Rh diffusion along the (10-11)[1-210] symmetric tilt grain boundary in hcp Ru / r²SCAN (remark: this method missed its lab check) / migration barrier of the pair of substitutional Rh and a vacancy on Ru sites (along [1-210]) 1.95 eV / migration barrier of the pair of substitutional Rh and a vacancy on Ru sites (along [10-1-2]) 2.52 eV